Co5WSi4 in #123 / PET-OMat-S (machine-learned potential) / shear modulus (Hill average): 56.78 GPa / Young's modulus (Hill average): 156.7 GPa / elastic constant C11: 290.2 GPa / elastic constant C12: 140.7 GPa / elastic constant C13: 214.6 GPa / elastic constant C33: 246.3 GPa
ZrAu6Al in #123 / EAM (force field) (remark: doubtful: it relaxed to a cell whose proportions differ from the given one's by over 8%) / shear modulus (Hill average): 18.51 GPa / Young's modulus (Hill average): 52.91 GPa / elastic constant C11: 134.2 GPa / elastic constant C12: 118.1 GPa / elastic constant C13: 120.9 GPa / elastic constant C33: 141.2 GPa